{"formula": "TiSi2", "sg": "Cmcm", "case": "interstitial Re", "xc": "r²SCAN", "remark": "not checked against measurements", "solution energy of Re relative to bulk Re [eV]": 2.61}